Computed values

| compound | space group | case | theory | remark | result |
|---|---|---|---|---|---|
| Ag(111) surface carrying 1.2 adsorbed iodine atoms per nm², with no termination before adsorption | - | removal of one surface atom as AgI(g), 0.86 nm² cell | RPBE//r2SCAN+rVV10 | not checked against measurements; an upper bound | removal energy of the most easily removed site found, with surface species providing any ligands 2.04 eV |
| ruthenium aluminide (RuAl) | #221 | freestanding 1.05-nm-thick (110)-oriented thin film, 5 atomic layers, with 7.9 O atoms/nm² adsorbed in an ordered layer on the top face, 300 K, current along [1-10] | RPBE on rescaled r2SCAN geometries | not checked against measurements; functionals differ widely on its moments | Sharvin conductance per unit width with E$_F$ shifted by -0.2 eV 11.2 G₀/nm; Sharvin conductance per unit width with E$_F$ shifted by -0.1 eV 10.8 G₀/nm; Sharvin conductance per unit width with E$_F$ shifted by +0.1 eV 9.38 G₀/nm; Sharvin conductance per unit width with E$_F$ shifted by +0.2 eV 7.82 G₀/nm |
| layered hexagonal (held flat) GaN with La on 8.33% of the cation sites | - | clamped to the wurtzite phase's (0001) plane at -1% biaxial strain, one quasi-random Ga44La4N48 cell | r2SCAN+rVV10 | - | Ga effective coordination number 3.2; average bond length of Ga 1.865 angstrom; La effective coordination number 3.6; average bond length of La 2.299 angstrom; N effective coordination number 3.0; average bond length of N 1.865 angstrom |
| slab of GaN(10$\bar{1}$0) with one OH adsorbed at each top-layer Ga site and one H at each top-layer N site | - | etch step *Ga + *OH + HF(g) + HF(g) → *Ga-F + HF(g) + H2O(g) (HF turning OH into H2O, with a second HF as the proton's relay), 0.99 nm² cell | HSE06-D3(BJ)//r2SCAN+rVV10 | not checked against measurements; a higher saddle may lie on the way; the saddle covers only a later part of the step | activation barrier with respect to the path's initial configuration 0.19 eV; ΔE‡ measured from the separated reactants -1.20 eV; max(E$_{later}$ − E$_{earlier}$) over all pairs of states on the reaction pathway, desorption included 1.19 eV |
| diamond cubic silicon | - | V$_{\mathrm{Si}}$–S$_{\mathrm{Si}}$, charge -1, spin 1/2, about Cs symmetry, nucleus: Si with 4 Si at 2.36 to 2.37 Å, 4.06 Å from the atom with the most spin, mean of 2 alike | r2SCAN on HSE06 geometries | sensitive to the k-mesh; rough, as it's sensitive to the k-mesh; the isotropic part lacks core polarization | ²⁹Si isotropic hyperfine coupling constant -16.1 MHz; b(²⁹Si) (A∥ = a + 2b) -2.20 MHz |
| a free-standing (111) film of 5 cation layers cut from non-polar orthorhombic (Pbcn) HfO2 | - | indexed on a 4.9 × 5.7 × 5.2 Å cell, in-plane lattice relaxed, with areas as cut, bare | r2SCAN+rVV10 | not checked against measurements; the film left that phase as it relaxed, and what it became depends on the search | ⟨q$_{Bader}$⟩ of cations in cation layer 1 (surface layer = 1, average of both faces) 2.62 e; ⟨q$_{Bader}$⟩ of cations in cation layer 2 (surface layer = 1, average of both faces) 2.65 e; ⟨q$_{Bader}$⟩ of cations in cation layer 3 (surface layer = 1, average of both faces) 2.65 e |
| gaseous BMe3(AsH3) | - | name: (arsine)trimethylboron | B2GP-PLYP-D3(BJ)//ωB97X-D3(BJ) | not checked against measurements | IP_vert 10.12 eV; adiabatic ionization potential 8.90 eV; EA (adiabatic, anion made up of loosely associated fragments) 0.23 eV; VDE of the anion (dissociated into weakly bound fragments) 2.28 eV |
| amorphous Al2O3 between TiN(001) electrodes with 5.2 more O per nm² | - | mean line of the regular Ti atoms inside the electrode in a stack | PBEsol ΔSCF on r2SCAN geometries | one small model of the interface; the stack has a lower, rebuilt form | Ti 2p3/2 binding energy relative to the Fermi level, calibrated to one measured line 455.49 eV |